{"compound": "SnGe4S2Te3", "space_group": "R3m", "system": "(11-20) surface, 6.1 Å film", "method": "HSE", "calculated minimum vertical band gap [eV]": 1.250}
{"compound": "ordered Hf0.5Zr0.25Ti0.25Se2", "space_group": "C2/m, no. 12", "method": "rVV10", "remark": "doubtful: the gap is so narrow that the bands may be crossed or inverted", "calculated minimum vertical band gap [eV]": 0.044}
{"compound": "ScSbS3", "space_group": "P2_1/m, no. 11", "system": "nanosheet, 1 layer thick", "method": "HSE06+D3(BJ)", "calculated minimum vertical band gap [eV]": 1.893}
{"compound": "mercury(II) selenide (HgSe)", "space_group": "Pmn2_1, no. 31", "system": "(100) surface plane, film thickness 7.9 Å", "experimental value": "bulk HgSe (F-43m): band gap 0.0 eV (zero-gap material)", "method": "sX-LDA", "remark": "doubtful: a label or description may not fit the structure that was computed", "calculated minimum vertical band gap [eV]": 0.990}
{"compound": "BaPbCl4(101) surface", "space_group": "P4/mmm, no. 123", "system": "film thickness 4.1 Å", "method": "rSCAN", "calculated minimum vertical band gap [eV]": 3.763}
{"compound": "ordered Sn0.25Ge0.75Se0.75Te0.25(11-20) surface", "space_group": "R3m, no. 160", "system": "film thickness 6.1 Å", "method": "r²SCAN", "calculated minimum vertical band gap [eV]": 1.051}
{"compound": "ordered Mg0.4Zn0.6Se0.4Te0.6(11-20) surface", "space_group": "R3m, no. 160", "system": "film thickness 6.4 Å", "method": "HSE", "calculated minimum vertical band gap [eV]": 2.785}
{"compound": "ordered NaCl0.8Br0.2(110) surface", "space_group": "C2/m, no. 12", "system": "film thickness 15.1 Å", "method": "HISS", "calculated minimum vertical band gap [eV]": 6.192}